Computed values

HSE06 run on a Ga dangling bond (backed by three N) with Ge in place of the Ga near the interface of Al2SiO5 on GaN(0001), 0.8 Å into the GaN from interface 1, the Ga face, (0001), of GaN against Al2SiO5 (remark: one site in one model; shallow levels aren't counted) finished: q(E_F = E_VBM), GaN = 2 e, charge state with the lowest formation energy for E_F at the CBM of GaN = 0.00 e
r2SCAN run on Hf2CuSb3 in P-4m2, r2SCAN-relaxed structure finished: resistivity–mean free path product for transport along a, constant-λ approximation = 14.4 ×10⁻¹⁶ Ω m², resistivity–mean free path product for transport along c, constant-λ approximation = 37.7 ×10⁻¹⁶ Ω m², ρλ (constant λ, from direction-averaged σ) = 18.1 ×10⁻¹⁶ Ω m²
r2SCAN+rVV10 run on one magnesium atom on an unsupported, defect-free monolayer of 1T-TiS2, at the relaxed adatom position (remark: the spin state depends on the k-mesh) finished: Hirshfeld spin population of Mg, N↑ − N↓ = 0.00 Bohr magnetons, total magnetization = 0.98 Bohr magnetons
r2SCAN run on H interstitial in 2:1:3 (In:Ga:Zn) amorphous In-Ga-Zn oxide, charge state +1, H forms a hydroxyl on an O with three Zn neighbours (2.02, 2.07, 2.22 Å), nearest other O 2.06 Å from H (remark: a learned potential made the glass; this method's wavenumbers just missed their lab check) finished: harmonic O-H stretching frequency = 3624 1/cm, O–H bond distance = 0.972 Å, H Bader charge = 0.58 e
harmonic transition-state theory on optB88-vdW//rev-vdW-DF2 run on the reaction C2H5* → C2H4* + H* on W(110) (remark: the same calculation in rev-vdW-DF2 missed its lab check on barriers) finished: 200 °C forward rate constant, log10(k/s⁻¹) = 10.7, 300 °C forward rate constant, log10(k/s⁻¹) = 11.1, 400 °C forward rate constant, log10(k/s⁻¹) = 11.4, log10 of the reverse rate constant in s⁻¹ at 300 °C, per site at unit coverages = 5.1
r2SCAN+rVV10 run on R-stacked bilayer WSe2 sliding from the AbA BcB to the AbA CaC configuration, biaxial strain of -1%, stacking sequence read from the bottom up, capital letters denote anions (remark: not checked against measurements) finished: lattice constant set equal to that of the correspondingly strained monolayer = 3.270 Å, change in electrostatic potential difference across the slab (vacuum above minus vacuum below) = 87.4 mV, 2D ferroelectric polarization (half the magnitude of the out-of-plane dipole change per area on switching) = 0.387 pC/m, binding energy between the layers = 21.53 meV Å⁻², potential energy barrier for sliding one layer over the other = 13.75 meV per unit cell, sliding barrier per area ΔE/A = 1.485 meV Å⁻²
LDA run on vacancy-compensated B-doped Pca2₁ ZrO2, B on 12.5% of cation sites and vacancies on 3.12% of O sites, no applied stress, one quasirandom Zr28B4O62 supercell, single-domain homogeneous reversal by way of the T phase (P4_2/nmc) (remark: not checked against measurements; the polar phase is strongly distorted; the tetragonal structure is distorted) finished: energy barrier to polarisation reversal, ΔE_b = 56.2 meV per formula unit, E_reversed − E_initial (dopants fixed in place) = 20.3 meV per formula unit, P_s along c (ΔP/2) = 40.3 μC/cm²
r2SCAN+rVV10//rev-vdW-DF2 run on MoOCl4 in P-1 (remark: not checked against measurements; has imaginary modes) finished: harmonic enthalpy of formation at 298 K from solid Mo, O2 gas at 1 bar and Cl2 gas at 1 bar = -1.289 eV/atom
r2SCAN ΔSCF on r2SCAN+rVV10 geometries run on pristine TiN(100), surface Ti atom (bonded to 5 N, and to S of the adsorbate; 0.1 Å below the adsorbate-free surface's top heavy atom) beside intact adsorbed HexSH, surface coverage 0.86 nm⁻² (remark: its lab check passed, but had no case like this; its calibration, in a metal, may not carry over) finished: Ti 2p3/2 core-level binding energy relative to E_F (calibrated against one experimental peak) = 454.81 eV
scalar-relativistic Hartree-Fock run on pair of neutral Cr and Mo atoms in vacuum, energies in the center-of-mass system, collision at zero impact parameter, lowest state found (remark: not checked against measurements) finished: apsis of the collision at 3 eV = 1.944 Å, apsis of the collision at 10 eV = 1.551 Å, apsis of the collision at 30 eV = 1.262 Å, apsis of the collision at 100 eV = 1.004 Å, apsis of the collision at 300 eV = 0.798 Å, apsis of the collision at 1000 eV = 0.590 Å
HSE06 run on wurtzite-structure AlN alloyed with Sc at 41.7% cation-site occupancy, Sc atoms filling entire columns along c, fully relaxed Al28Sc20N48 supercell finished: static relative permittivity ε_r normal to c at constant strain = 9.66, ε_∥(0) for E ∥ c at fixed strain = 14.24
ωB97X-D3(BJ) run on gaseous Ir(MeCp)(C2H4), name: (ethylene)(methylcyclopentadienyl)iridium finished: zero-point energy = 4.524 eV
B2GP-PLYP-D3(BJ)//ωB97X-D3(BJ) run on gas-phase dissociative ionization e⁻ + Ru(EtCp)Et(CO)2 → RuEt(CO)2 + EtCp⁺ + 2 e⁻ (remark: not checked against measurements; a ground state's spin is unsure) finished: thermodynamic threshold energy at 0 K = 11.97 eV
harmonic transition-state theory on rev-vdW-DF2 run on reaction Sc(CH3C(CH2)CH3)Cp2* → ScCp2* + CH3C(CH2)CH3* on Al/Sc-terminated Al3Sc(111) (remark: this method missed its lab check on barriers; the path may rise further; only an estimate, as no saddle converged) finished: 200 °C forward rate constant, log10(k/s⁻¹) = 11.8, 300 °C forward rate constant, log10(k/s⁻¹) = 11.9, 400 °C forward rate constant, log10(k/s⁻¹) = 11.9, log10 of the reverse rate constant in s⁻¹ at 300 °C, per site at unit coverages = 6.2
ωB97M-V//ωB97X-D3(BJ) run on polar dissociation of an isolated VCl3(NCO) molecule to VCl2(NCO)⁺ and Cl⁻ by electron impact (remark: not checked against measurements) finished: thermodynamic threshold energy at 0 K = 8.50 eV
HSE06//r2SCAN+rVV10 run on hydroxylated β-Ga2O3(010) (initially 5.8 terminal and 5.8 bridging OH/nm²) with 0.7 OH/nm² replaced by Cl, 1.37 nm² slab cell finished: valence-band maximum (VBM) of the upper half-slab on the absolute vacuum scale = -8.10 eV, lowest empty level of the top half of the slab, measured from vacuum = -3.40 eV
r2SCAN+rVV10 run on amorphous SiO2 with 4.1 OH per nm², reaction O-H* + MoO2Cl2 → O-MoO2Cl* + HCl at a full inhibitor layer of pivalic acid (bound by tBuCOOH + OH* → C5H9O2* + H2O; 2.8 per nm²), 1.45 nm² cell (remark: one patch of a glass that a learned potential made; the slab has a lower form) finished: Bader charge of the reacting O atom at the transition state = -1.43 e, Bader charge of the reacting H atom at the transition state = 0.51 e, Bader charge of the reacting Mo atom at the transition state = 2.61 e, Bader charge of the reacting Cl atom at the transition state = -0.54 e
rev-vdW-DF2 run on CH2C(O)CHCC(ads) on CoSi2(111) with Si termination finished: q_ads (Bader) = -2.69 e, Δφ on adsorption at 1.12 nm² per adsorbate = -0.51 eV, upper end of the adsorbate's harmonic vibrational spectrum = 3103 1/cm
harmonic transition-state theory on r2SCAN+rVV10//rev-vdW-DF2 run on the reaction cyclo[CH2CHCHCHCHCH]* → C6H6* + H* on Si-terminated hexagonal MoSi2(10-11) (remark: the same calculation in rev-vdW-DF2 missed its lab check on barriers) finished: 200 °C forward rate constant, log10(k/s⁻¹) = 4.9, 300 °C forward rate constant, log10(k/s⁻¹) = 6.6, 400 °C forward rate constant, log10(k/s⁻¹) = 7.9, log10 of the reverse rate constant in s⁻¹ at 300 °C, per site at unit coverages = 0.6
HISS run on monoclinic HfO2 in P21/c, Zr–H complex (Zr_Hf–H_i), total magnetic moment 1 μB for q = 0 and 0 μB for q = -1, metastable configuration at q = 0 (remark: one charge is never the lowest (negative U); one vibration describes it poorly; the host also self-traps holes; such barriers missed their lab check, and real ones can be far lower) finished: classical barrier for hole capture at charge state -1 (configuration-coordinate diagram) = 0.50 eV, E_b (Marcus), hole capture, q = -1 = 0.18 eV
LAK on r2SCAN geometries run on low-density amorphous structure of InGaZnO4 at 5.24 grams per cubic centimetre, Zn atom (bonded to 3 O and 1 H; to 4 O without the defect; 1.89 Å from the defect) at an O vacancy holding one H (charge +1; as H on metal; the missing O was bonded to 1 In, 2 Ga and 1 Zn; nearest metals Ga at 2.0 Å, Ga at 2.0 Å, Zn at 2.1 Å, In at 2.4 Å and Zn at 3.7 Å) (remark: such values missed their lab check; a learned potential made the glass; the structure isn't a minimum in HSE06) finished: ⁶⁷Zn quadrupole coupling C_Q (eQV_zz/h) = -33.7 MHz
PBEsol run on rutile TiO2 with 2 Ti replaced by Al and 1 oxygen vacancy in a supercell of 16 formula units, min-energy config. found, (100) film, +1% biaxial strain, SG P1, ideal rutile axes, monodomain, 0 K, const. strain (remark: the same calculation in r2SCAN+rVV10 missed its lab check; the rutile cell can't hold a distortion that may lower it; the cell is polar, so this may be a frozen ferroelectric's response; r2SCAN+rVV10 missed a lab check of how strain shifts anatase's soft mode; undoped rutile TiO2 comes out much too soft) finished: induced polarization along the film normal at E = 1 MV/cm (softer bias polarity) = 8.26 μC/cm², electrostatic energy density stored at 1 MV/cm in the dielectrically softer direction along the film normal = 4.22 J/cm³
HSE06 at r2SCAN's lattice run on wurtzite GaN, B–vacancy complex (B_Ga–V_Ga), charge -3, C1 symmetry, local vibrational mode: the 2nd highest of 6 found about its light atoms, in a phonon gap (remark: its lab check passed, but had no case like this; the defect has a further local mode, which wasn't calculated; further local modes may be missing) finished: ω_harm = 493 1/cm
rev-vdW-DF2 run on Al(Me-amd)Cl2 adsorbed on Al/Rh-terminated RhAl(110), Me-amd: N,N'-dimethylacetamidinate (remark: this method missed its lab check on binding energies) finished: harmonic-oscillator adsorption free energy at 10 Pa, 200 °C = -0.17 eV, harmonic-oscillator adsorption free energy at 10 Pa, 300 °C = 0.16 eV, harmonic-oscillator adsorption free energy at 10 Pa, 400 °C = 0.49 eV